First-principles data

Crystal, Symmetry, Case, Method, Remark, Result
splitting of adsorbed cyclo[CH(SiH)CHCHCHCH] into adsorbed Cp and adsorbed SiH on the Si-terminated (110) facet of Mo3Si, -, -, rev-vdW-DF2, -, "Si-C separation at the saddle point for the dissociating bond 2.58 Å; ν‡ (magnitude of the imaginary frequency, fixed slab) 74 cm⁻¹; net charge on the adsorbate at the saddle point (Bader partitioning) -0.38 e; ΔZPE‡ (forward) -0.04 eV"
Re on Mo's site in free-standing monolayer 2H-MoSe2, -, -, HSE06, "a hybrid suits the metal reservoir poorly; a lower bound, as the guest's own compounds aren't counted; not checked against measurements", "neutral defect formation energy under Mo-rich conditions, with μ_Re referenced to hcp Re 1.76 eV; neutral defect formation energy under Se-rich conditions, with μ_Re referenced to hcp Re -0.55 eV"
otherwise H-passivated Si(110) surface, -, "reaction SiH2CH3* → SiH* + CH4(g) (elimination from an adsorbed fragment; the group's CH3 leaves with one of its own H atoms) at two bonded surface atoms (Si-SiH2CH3 and Si-H), 1.25 nm² surface cell", transition-state theory on ωB97M-V//r²SCAN+rVV10, not checked against measurements, log10 of the rate constant in s⁻¹ from the start of the path at 400 °C -8.1; log10 of the rate constant in s⁻¹ from the start of the path at 600 °C -3.1; log10 of the rate constant in s⁻¹ from the start of the path at 800 °C 0.0; log10 of the rate constant in s⁻¹ from the start of the path at 1000 °C 2.2
cubic indium sesquioxide, -, "Co(In), charge +1, spin 1/2, on the In site with 6 O at a mean 2.18 Å, about S6 symmetry, nucleus: In with 6 O at 2.17 to 2.21 Å, 5.07 Å from the atom with the most spin, mean of 6 alike", PBEsol on HSE06 geometries, -, NQCC of ¹¹⁵In 151 MHz; spin density integrated over the atom's Voronoi cell 0.000 electrons
the aqueous cleavage of the Hf-O bond of Hf(OH)3-OHf(OH)3 (a cluster model of HfO2) by OH⁻, -, "no further explicit waters, etchant at 1 mol/L, hydrolysis", ωB97M-V/SMD//B3LYP-D4, "this method missed its lab check; includes the metal's uptake of water; the metal may hold too few waters; with so few waters the separated reactants lie too high, so the etchant seems too reactive; forms with a further bridge, which can be much lower, were left out", Eel(reactant complex) − Eel(separated reactants) -140.5 kJ mol⁻¹; ZPE-uncorrected electronic energy of the Hf–O scission saddle point relative to the separated-reactant limit -53.3 kJ mol⁻¹; electronic energy of the exit-channel complex relative to the separated-reactant asymptote -52.7 kJ mol⁻¹
oxygen vacancy near the Al2O3/GaN(0001) interface, -, "interface 2 between GaN (N face, (000-1)) and amorphous Al2O3, 1.1 Å into the Al2O3, 3 Al nearest neighbours, EF at VBM (GaN), with respect to O2 molecules", HISS, one site in one model; the defect moves or rebonds away from this site; not checked against measurements, formation energy of the 0 charge state 6.30 eV; formation energy of the -1 charge state 10.56 eV
InGaZnO4 (amorphous), -, "O atom (bonded to 1 In and 2 Ga; 3.51 Å from the defect) at an O vacancy holding one H (charge +1; as H on metal; the missing O was bonded to 1 In, 1 Ga and 2 Zn; nearest metals Ga at 1.9 Å, In at 2.3 Å, Zn at 2.6 Å, Zn at 3.1 Å and In at 3.6 Å)", r2SCAN, "not checked against measurements; a learned potential made the glass; includes a lasting rearrangement of the glass; without the cell's charged background, about 0.2 eV higher per unit of positive charge; with the core hole its sign may differ", initial-state ΔBE(O 1s) vs. the O mean in the defect-free film -0.21 eV; defect-induced initial-state shift in the O 1s binding energy of the same atom -0.05 eV
gas-phase reaction e + CrBr → Br⁺ + Cr + 2e, -, -, CCSD(T)//ωB97X-D3(BJ), "not checked against measurements; includes a large, rough spin-orbit shift", 0 K thermochemical limit for the reaction 14.98 eV
reaction Pt(CH3)2(cod)* + H* → Pt(CH3)(cod)* + CH4* on Si-terminated PtSi(011) (axes b < a < c), -, "cod: 1,5-cyclooctadiene", rev-vdW-DF2, this method puts whole depositions too far uphill, "reaction energy E_rxn, non-interacting separate adsorbates -0.35 eV"
gaseous SiH2ClNHN(CH3)2, -, -, ωB97X-D3(BJ), -, molecular dipole moment 2.72 D
sinoite (disilicon dinitride oxide), -, Pd(i), DD-RSH-CAM, a lower state may be missing; less sure for a partly filled d or f shell; a charge may not be stable; the carriers may be the host's own; the host's gap may be too wide; this method missed its lab check, (2-/4-) defect level above the top of the valence band 7.92 eV; (2-/4-) defect level below the bottom of the conduction band 0.19 eV
AlCpI adsorbed on Al/Ni-terminated NiAl(110), -, -, RPBE//rev-vdW-DF2, "the same calculation in rev-vdW-DF2 missed its lab check; some starts fell apart, so it may be short-lived", "formation energy referenced to solid Al and gas-phase CH4, HI and H2 5.01 eV"
the gas-phase dissociative ionization e⁻ + OsO3F → OsO2F + O⁺ + 2 e⁻, -, -, PBE0-D3(BJ)//ωB97X-D3(BJ), not checked against measurements, 0 K thermochemical limit for the reaction 17.66 eV
amorphous Si3N4 with 4.3 NH2 and 4.3 NH per nm², -, "tricarbonyl(cycloheptatriene)molybdenum adsorbed on a full inhibitor layer of acetylacetone (enol) (bound by Hacac + NH2* → C5H7O2* + NH3; 3.4 per nm²), less one molecule per cell,, 1.16 nm² cell", transition-state theory on optB88-vdW//r²SCAN+rVV10, not checked against measurements; one patch of a glass that a learned potential made; the slab has a lower form; with estimated vibrations, molecular desorption activation energy from the local Arrhenius slope at 250 °C 0.94 eV; log10 of the rate constant for non-dissociative desorption in s⁻¹ at 150 °C 6.7; log10 of the rate constant for non-dissociative desorption in s⁻¹ at 250 °C 8.9; log10 of the rate constant for non-dissociative desorption in s⁻¹ at 350 °C 10.3
a-HfO2 (6.7 OH/nm²), -, "reaction O-H* + Ru(EtCp)2 → O-Ru(EtCp)* + EtCpH (Ru(EtCp)2 = bis(ethylcyclopentadienyl)ruthenium) at a full inhibitor layer of acetylacetone (enol) (bound by Hacac + OH* → C5H7O2* + H2O; 3.3 per nm²), 1.19 nm² supercell, gas pressure 10 Pa", transition-state theory on HSE06-D3(BJ)//r²SCAN+rVV10, "not checked against measurements; a higher saddle may lie on the way; a surface atom is drawn up, over an unknown barrier; an unconfirmed saddle; one patch of a glass that a learned potential made; with estimated vibrations", log10(k_rev/s⁻¹) at 250 °C 9.9; log10 of the reactive uptake coefficient at 250 °C -43.5
2H-tungsten disulphide, P63/mmc, "Co(W), at the chemical-potential limit giving the lowest formation energy, Δμ(Co) = -0.9 eV, Δμ(W) = -2.08 eV (elemental references)", r²SCAN+rVV10 with HSE06 band edges, not checked against measurements, charge-state +1 formation energy (EF at the VB maximum) 2.76 eV; charge-state 0 formation energy (EF at the VB maximum) 2.81 eV; charge-state -1 formation energy (EF at the VB maximum) 3.54 eV; charge-state -2 formation energy (EF at the VB maximum) 4.50 eV; charge-state -3 formation energy (EF at the VB maximum) 6.47 eV; defect formation energy E^f for a mid-gap Fermi level 2.75 eV
"Cl-doped amorphous Ga-Zn-O (one Cl_O, Ga:Zn = 1:1)", -, "O site, pre-defect bonds 1.84/1.86 Å to Ga and 1.94 Å to Zn, EF = EC, vs. ½Cl2 and ½O2", HSE06, a learned potential made the glass; not checked against measurements; one site in one model; includes a lasting rearrangement of the glass, energy required to form the defect in charge state -1 3.01 eV
"H2S adsorption on hydroxylated hexagonal La2O3(0001), OH coverage 10.0 nm⁻²", -, "adsorbed as the whole molecule, 0.83 per square nanometre", r²SCAN+rVV10, "one of several forms of this termination; the surface is metastable, as it has a lower form; at best metastable, as a reacted form is lower in r2SCAN+rVV10", deformation energy of the substrate 0.13 eV; deformation energy of the adsorbate 0.02 eV; adsorbate-surface interaction energy E_int at the adsorbed geometry -0.69 eV; non-local van der Waals contribution to the adsorption energy -0.19 eV; ΔZPE of adsorption 0.07 eV; ω_max of the adsorbate (harmonic) 2427 cm⁻¹
amorphous indium gallium zinc oxide with an atomic ratio of In:Ga:Zn = 1:1:4, -, "O atom (neighbours Ga at 1.80 Å (which has 4 O), Zn at 1.97 Å (4 O), In at 2.30 Å (6 O); 2.45 Å from the defect) at interstitial H (charge -1; as H on metal; nearest metals In at 1.8 Å, Ga at 2.4 Å, Zn at 2.6 Å, Zn at 2.7 Å and Ga at 3.3 Å)", LAK ΔSCF on r²SCAN geometries, "not checked against measurements; a learned potential made the glass; usually not the lowest form at this charge; without the cell's charged background, about 0.2 eV higher per unit of positive charge", O 1s BE shift vs. mean O BE of the defect-free film -0.30 eV
fcc aluminium, -, "migration of the Al vacancy, path: a nearest-neighbour hop", RPBE, -, migration barrier 0.60 eV
TiN (titanium mononitride), Fm-3m, "free-standing 1.06 nm thick (100) film, 5-layer slab at 300 K, current in the [011] direction", r2SCAN, not checked against measurements, width-normalized ballistic conductance 17.5 G₀/nm; area-normalized ballistic conductance 1.28 ×10¹⁵ S/m²; ratio of ballistic conductance per cross-sectional area to that of the bulk 1.02; σ/σ_bulk in the constant relaxation time approximation with τ = τ_bulk 0.958
bare Pt(111), -, "H2 adsorbed, 1.07 nm² cell", r²SCAN+rVV10, its electronic state is in doubt, "shortest hydrogen–platinum distance, from the molecule to the surface 2.55 Å; net QTAIM (Bader) charge of the adsorbed species -0.01 e"
single gas-phase pair of neutral Be and Se atoms, -, "lowest state found, V(r)/(Z_1Z_2e²/4πε_0r)", scalar-relativistic r²SCAN, not checked against measurements, interatomic screening function at 1.4 Å separation 0.00116; interatomic screening function at 1.5 Å separation -0.000524; interatomic screening function at 1.6 Å separation -0.00169
"hexagonal SiC (4H, P6₃mc) containing 7.6×10²⁰ Ge atoms/cm³ in place of 1.56% of the C atoms", -, "uncharged dopants in a regular array, each on a quasi-cubic site next to 4 silicon atoms, r2SCAN lattice as before doping, 3m symmetry at the dopant, SOC ignored", r2SCAN, "not checked against measurements; another form is close in energy, and other methods may prefer it; the valence band edge is ill-defined", change in energy with doping of the lowest level arising from valence band edge splitting -0.174 eV; spectral weight of the lowest VBM-derived level 62 %; shift caused by doping in the second lowest of the levels split from the top of the valence band 0.422 eV; second-lowest-sublevel spectral weight of the split valence band edge Ev 35 %